DFT-r2SCAN gives a Zn atom (bonded to 4 O at 1.92 to 1.99 Å) in amorphous ternary oxide containing indium and zinc in a mole ratio of 1 to 5 (quenched structure 3, no defects) (remark: such values missed their lab check; a learned potential made the glass) a quadrupole coupling C_Q of ⁶⁷Zn of -9.5 MHz and a field-gradient asymmetry η of 0.67.
B3LYP-D4/C-PCM predicts that the first intermediate in the aqueous cleavage of the Si-C bond of Si(OH)3-CH3 (a cluster model of a low-k organosilicate) by acid hydrolysis with H3O⁺ (2 further explicit waters, etchant at 1 mol/L, dissociative path; at this point: with the bond broken and nothing in its place) has a Si-C distance (bond to the leaving group) of 2.940 Å.
optB88-vdW//rev-vdW-DF2 gives SiH2Cl2 adsorbed on Si-terminated TaSi2(10-12) precovered with 3.9 N(CH3)2 per nm² (1.53 nm² cell) (remark: a rough estimate, and no saddle) an energy to press the molecule through the layer, relative to the gas of 0.38 eV.
r²SCAN+rVV10 on rev-vdW-DF2 geometries gives an ordered monolayer of the phosphonic acid C10H6F17O3P (R-PO(OH)2 → RPO3H* + ½ H2, R = 1H,1H,2H,2H-perfluorodecyl) on bare Rh(111) (3.22 molecules per nm², 2 per cell) (remark: not checked against measurements) a reaction energy per molecule (from the uncoated surface and the gas, negative if favourable) of -2.46 eV and a work function of the uncoated surface of 5.25 eV.
PBEsol on HSE06 geometries predicts that the point defect Pd_Zr in monoclinic ZrO₂ (P2₁/c) (charge +2, spin 1, about C1 symmetry, nucleus: O with 1 Pd at 1.99 Å and 2 Zr at 2.33 to 2.45 Å, with the most spin) (remark: a lower, rearranged state exists) has an isotropic ¹⁷O hyperfine coupling a of -13.4 MHz, an axial ¹⁷O hyperfine coupling b (A∥ = a + 2b) of -35.5 MHz, a quadrupole coupling eQVzz/h of ¹⁷O of -3.99 MHz and a net spin on the atom (in its Voronoi cell) of 0.622 electrons.
r²SCAN ΔSCF on r²SCAN+rVV10 geometries predicts that a Cl atom (bonded to Si of the surface) of reacted WOCl4 (split into Cl2OW (on Co and Si), Cl (on Si) and Cl (on Co and Si)) on clean Si-Co-Si trilayer-terminated CoSi₂(111) (adsorbate coverage of 0.91 per nm²) (remark: not checked against measurements; other products may be lower) has a core-level Cl 2p3/2 binding-energy shift (relative to Cl bonded to W in gaseous WOCl4, after adding the adsorbate-free surface's work function) of -1.69 eV, an initial-state part of the Cl 2p3/2 shift (relative to Cl bonded to W in gaseous WOCl4, after adding the adsorbate-free surface's work function) of -0.17 eV and a final-state (screening) part of the Cl 2p3/2 shift (relative to Cl bonded to W in gaseous WOCl4, after adding the adsorbate-free surface's work function) of -1.52 eV.
DFT-HSE06 predicts that the N_O–La_Hf complex in zircon-type HfSiO₄ (most favourable atomic arrangement for each defect charge) (remark: the pair may not be bound; not checked against measurements) has a change in formation energy at a hydrostatic volume change of -1.5% (charge -2, Fermi level at the valence band top) of 476 meV, a change in formation energy at a hydrostatic volume change of +1.5% (charge -2, Fermi level at the valence band top) of -473 meV, a change in formation energy at -2% biaxial strain in the (001) plane (charge -2, Fermi level at the valence band top) of 826 meV, a change in formation energy at +2% biaxial strain in the (001) plane (charge -2, Fermi level at the valence band top) of -762 meV, a change in formation energy at -1% strain under uniaxial stress along [100] in the most favourable orientation (charge -2, Fermi level at the valence band top) of 183 meV and a change in formation energy at +1% strain under uniaxial stress along [100] in the most favourable orientation (charge -2, Fermi level at the valence band top) of -193 meV.
DFT-r2SCAN predicts that a Zn atom (bonded to 4 O; 3.71 Å from the defect) at an O vacancy (charge 0; the missing O was bonded to 1 Ga and 3 Zn; nearest metals Zn at 1.5 Å, Zn at 1.6 Å, Zn at 1.6 Å, Ga at 2.6 Å and Zn at 3.2 Å) in amorphous ternary oxide containing gallium and zinc in a mole ratio of 1 to 5 (remark: not checked against measurements; a learned potential made the glass; with the core hole its sign may differ) has an initial-state Zn 1s binding-energy shift (relative to its element's mean in the defect-free film) of -0.09 eV and an initial-state Zn 1s binding-energy shift (relative to the same atom without the defect) of -0.07 eV.
rev-vdW-DF2 gives Hf at the coincidence interface of Cu(111) with two sheets of graphene (one solute atom per 0.66 nm², matched at 12:13 surface cells, rotated by 16.1°, graphene strained by -1.5% and -1.5%) (remark: the same calculation in r2SCAN missed its lab check; an idealized interface, with no sites tried inside the graphene) a Rice-Wang change in the work of separation per solute atom (negative if embrittling) (solute on the graphene fracture surface) of 5.15 eV.
r²SCAN ΔSCF predicts that a hydroxyl's O at interstitial H (charge -1; with two electrons trapped on metals) in low-density amorphous structure of InGaZnO₄ at 4.75 grams per cubic centimetre (remark: a learned potential made the glass; without the cell's charged background, about 0.2 eV higher per unit of positive charge; some sites may ionize in a larger cell; some sites aren't minima in HSE06; some sites include a lasting rearrangement of the glass; most sites are probably less stable than at charge +1) has a core-level O 1s binding-energy shift (relative to its element's mean in the defect-free film, mean over the 7 sites where it's bonded to 1 In and 1 Zn) of 0.64 eV and a core-level O 1s binding-energy shift (relative to its element's mean in the defect-free film, mean over the 4 sites where it's bonded to 1 In and 2 Zn) of 1.56 eV.
HSE06 ΔSCF predicts that a Si atom (bonded to 3 O at 1.64 to 1.67 Å and 1 Si at 2.63 Å; 1.3 Å from the defect's centre; 3.6 Å into the amorphous SiO2 from the interface at the C face (000-1) of 4H-SiC) at an O vacancy (charge 0; 2.5 Å into the amorphous SiO2 from the interface at the C face (000-1) of 4H-SiC) in a stack of SiO₂/4H-SiC stack with (0001) and (000-1) interfaces (remark: atoms' shifts narrowly missed their lab check; one small model of the interface; the frozen core made Si's shifts 12% too large in test molecules; includes this model's interface dipole) has a core-level Si 2p binding-energy shift (relative to the mean line inside the 4H-SiC without the defect) of 1.70 eV.
CCSD(T)//ωB97X-D3(BJ) gives the gas-phase ion-pair formation e⁻ + AlBr3(py) → AlBr3⁻ + pyridine⁺ + e⁻ (py: pyridine) (remark: not checked against measurements) a thermochemical threshold energy at 0 K of 9.41 eV.
r²SCAN+rVV10 gives a surface Cu atom (bonded to 9 Cu, and to Si of the adsorbate; level with the adsorbate-free surface's top heavy atom) beside intact adsorbed SiCl3 on pristine Cu(111) (adsorbate coverage of 1.14 per nm²) a shortest bond length Cu-Cu of 2.49 Å, a longest bond length Cu-Cu of 2.55 Å and a bond length Cu-Si (to the adsorbate) of 2.24 Å.
r²SCAN on HSE06 geometries gives the point defect Os_Al in wurtzite AlN (charge 0, spin 1/2, about Cs symmetry, nucleus: Al with 4 N at 1.89 to 1.92 Å, 3.3 Å from the atom with the most spin, mean of 2 alike) a quadrupole coupling eQVzz/h of ²⁷Al of 3.26 MHz and a net spin on the atom (in its Voronoi cell) of 0.003 electrons.
DFT-r2SCAN predicts that Li on Ga's site next to Zn on Ga's site in wurtzite GaN (P63mc) (in its lowest form at each charge) (remark: the pair may not be bound; not checked against measurements) has a lowest principal value of the elastic dipole (positive if it expands the crystal) (charge -3, Fermi level at the valence band top) of 2.6 eV, a middle principal value of the elastic dipole (positive if it expands the crystal) (charge -3, Fermi level at the valence band top) of 2.8 eV and a highest principal value of the elastic dipole (positive if it expands the crystal) (charge -3, Fermi level at the valence band top) of 9.8 eV.
LAK ΔSCF on r²SCAN geometries predicts that an O atom (neighbours Ga at 1.92 Å (which has 4 O), Ga at 1.93 Å (4 O), Zn at 2.22 Å (4 O), Zn at 2.25 Å (4 O); 1.72 Å from the defect) at an O vacancy (charge +2; the missing O was bonded to 2 Ga and 1 Zn; nearest metals Ga at 2.0 Å, Zn at 2.1 Å, Zn at 2.7 Å, Ga at 3.2 Å and Ga at 3.2 Å) in a-In–Ga–Zn–O with cation ratio In:Ga:Zn = 2:3:1 (remark: not checked against measurements; a learned potential made the glass; includes a lasting rearrangement of the glass; without the cell's charged background, about 0.2 eV higher per unit of positive charge) has a core-level O 1s binding-energy shift (relative to its element's mean in the defect-free film) of 1.16 eV.
DFT-HSE06 predicts that the point defect Sc_Al in ordered AlSb₀.₅As₀.₅ (P4̄m2) (ordered compound, μi set to the pure elements) (remark: a hybrid suits this metal reservoir poorly; not checked against measurements) has a formation energy with Fermi level in mid gap of -0.45 eV, a most stable charge with Fermi level in mid gap of 0.00 e and a formation energy with Fermi level at valence band top (charge 0) of -0.45 eV.
r²SCAN+rVV10 gives an (110)-oriented 180° domain boundary in polar orthorhombic Zr₀.₇₅Hf₀.₂₅O₂, space group Pca2_1 (with the tetragonal pattern kept and the polar layers shifted by half a cell, cations ordered with one Hf in each 12-atom cell) a mean bond length of Zr (inside a domain) of 2.160 Å, a mean bond length of Hf (inside a domain) of 2.144 Å, a mean bond length of Zr (at the wall) of 2.189 Å, a mean bond length of Hf (at the wall) of 2.219 Å, a mean bond length of Zr (at the moving wall's transition state) of 2.178 Å and a mean bond length of Hf (at the moving wall's transition state) of 2.169 Å.
PBE0-D3(BJ)/SMD//B3LYP-D4 gives Zn–Se bond scission in Zn(OH)(H₂O)₂-SeH, a molecular model of ZnSe, via acidic hydrolysis with H₃O⁺ in water (hydrolytic pathway, 1 M etchant, 3 added explicit waters) (remark: this method missed its lab check; includes the metal's uptake of water; the metal may hold too few waters) a Gibbs energy of the reactant complex relative to the separated reactants (25 °C) of -46.8 kJ/mol, a Gibbs energy of the transition state relative to the separated reactants (Zn-Se breaks, 25 °C) of 8.0 kJ/mol and a Gibbs energy of the product complex relative to the separated reactants (25 °C) of -8.8 kJ/mol.
ωB97M-V//ωB97X-D3(BJ) predicts that the protolytic ligand substitution of HfCl₄(g) with CH₃CH(CH₃)OH(g) that produces Hf(CH₃CH(CH₃)O)Cl₃(g) and releases HCl(g) (remark: this method missed its lab check on activation energies) has an activation enthalpy at 298 K (from separated reactants, singlet path) of -9.9 kJ/mol.
RPBE + harmonic transition-state theory on rescaled r²SCAN geometries and vibrations gives an extra Ar atom in amorphous Ti35Al15N50 (mean over cells, no tunneling) (remark: not checked against measurements; a site's energy may be too low, if the glass itself settled; a cell of the glass isn't fully settled; the settled glass's own saddles weren't calculated, which makes the barrier unsure; a most stable site has a host atom moved to another place, and a lower one may have been missed; an unconverged hop may be higher; the glass itself settled at a site, which makes this unsure; mostly host atoms move at a saddle, so the prefactor is poor; for H in metallic glasses such barriers are mostly above the measured ones; a learned potential made the glass; may be off by several orders of magnitude) a log10 of the diffusivity in m²/s (25 °C) of -84.3, a log10 of the diffusivity in m²/s (100 °C) of -68.8 and a log10 of the diffusivity in m²/s (400 °C) of -41.3.
HSE06-D3(BJ)//r²SCAN+rVV10 predicts that the reaction Zr* + 4 F* + 2 HBr(g) → ZrF2Br2(g) + 2 HF(g) at the added Zr atom (originally bonded to 6 F) on β-ZrF₄(100) + 1 ZrF₄ unit (1.54 nm^2 surface supercell) (remark: r2SCAN+rVV10 missed its lab check on which materials etch) has an overall reaction energy per atom removed of 1.87 eV.
DFT-HSE06 gives the point defect Au_Si in 3C-SiC (F4̄3m) (3C polytype, charge +2, spin 1/2, about C3v symmetry, nucleus: Si with 4 C at 1.88 to 1.89 Å, 3.43 Å from the atom with the most spin, mean of 3 alike) a net spin on the atom (in its Voronoi cell) of -0.001 electrons and a net p spin on the atom (in its PAW sphere) of -0.001 electrons.
RPBE//r²SCAN+rVV10 gives restructured C54 TiSi₂(001) with 11.5 S nm⁻² adsorbed on the initially bare surface (1.57 nm^2 surface supercell) (remark: a rebuilt layer, which a real surface needn't reach) a work function of 4.81 eV and a change in work function from the unmodified surface of 0.51 eV.
r²SCAN+rVV10 gives Zn/Sn co-doped zinc-blende AlN (4.17% Zn and 4.17% Sn, as fractions of cation sites) (fully relaxed Al₄₄Zn₂Sn₂N₄₈ supercell, one special quasi-random structure) (remark: not checked against measurements) an energy relative to the wurtzite phase of 50.8 meV per formula unit.
optB86b-vdW on r²SCAN geometries gives Pt impurity in NbN (P6̄m2) (rich limits from the elemental reference phases or the onset of spontaneous vacancy formation, neglecting secondary compound phases) (remark: not checked against measurements) an equilibrium activation energy of diffusion as an interstitial, from its most stable site (Nb-rich) of 9.04 eV and an equilibrium activation energy of diffusion as an interstitial, from its most stable site (N-rich) of 11.71 eV.
DFT-r2SCAN gives Ge at the Ru(0001)/TiN(111) coincidence interface with N-terminated TiN (interfacial solute density of one atom per 1.01 nm², 16:13 surface cells in coincidence at 13.9°, TiN side strained by 0.3% and 0.3%) (remark: this method missed its lab check; an idealized interface, with no sites tried inside the TiN) a Rice-Wang change in the work of separation per solute atom (negative if embrittling) (solute on the Ru fracture surface) of -1.32 eV and a change in the work of separation per area (solute on the Ru fracture surface) of -0.21 J/m².
PBEsol on r²SCAN+rVV10 geometries predicts that a shorted metal-ferroelectric-metal structure of Pca2_1 HfO₂(001) with Ti-terminated TiN(111) as top and bottom electrodes (8 cation planes thick, rock-salt TiN strained to fit the film, abrupt single-domain model, polarization counted from cubic fluorite, with 1/2 O removed and 1/2 F added for each outermost cation at its top interface, polarized toward the top interface) (remark: not checked against measurements) has an out-of-plane electric field in the film (negative if it opposes the polarization) of -0.2 MV/cm.
HISS predicts that Zn on Hf's site near the interface of amorphous HfO2 on amorphous InGa3Zn2O8 (2.5 Å into the amorphous HfO2 from interface 2, at a site bonded to 6 O) (remark: one site in one model; a metastable level in HSE06; not converged with the cell's size; the same calculation in HSE06 missed its lab check) has a transition level above valence band of amorphous InGa3Zn2O8 (-1/-2) of 1.66 eV.
rev-vdW-DF2 gives the C–H scission step C5H5(a) → cyclo[CCHCHCHCH](a) + H(a) on the Ti₅Si₃(0001) slab with Si/Ti termination (remark: not checked against measurements; the program warned about an electronic state) a reaction energy (each species adsorbed separately) of -0.90 eV.
r²SCAN with a full core hole predicts that an O atom (neighbours Ga at 1.89 Å (which has 5 O), Ga at 1.95 Å (6 O), Ga at 2.02 Å (5 O)) in amorphous ternary oxide containing indium and gallium in a mole ratio of 1 to 5 (melt-quench model no. 8, without defects, 1 eV smearing, energy calibration from the experimental ZnO peak position) (remark: such values missed their lab check; a learned potential made the glass) has an onset of the O K-edge absorption (where the cross-section reaches 0.25 Mb) of 532.14 eV, a centroid of the O K-edge absorption (over 528 to 548 eV) of 538.81 eV, a peak energy of the O K-edge absorption (1st of 4 peaks) of 534.1 eV, a peak energy of the O K-edge absorption (2nd of 4 peaks) of 536.7 eV, a peak energy of the O K-edge absorption (3rd of 4 peaks) of 539.1 eV and a peak energy of the O K-edge absorption (4th of 4 peaks) of 544.5 eV.
r²SCAN+rVV10 gives a bilayer of WSSe (Se-W-S from the bottom) on WSSe (S-W-Se from the bottom) with its upper layer shifted 5/12 of the cell's long diagonal from AbA AbA stacking (at +2% biaxial strain, sites lettered from the bottom, anions in capitals, AbA BcB is at 1/3) (remark: not checked against measurements) an energy relative to AbA BcB stacking of 7.92 meV per unit cell, an interlayer spacing between the facing atomic planes of 3.361 Å and an electrostatic potential step (vacuum above minus below) of -27.0 mV.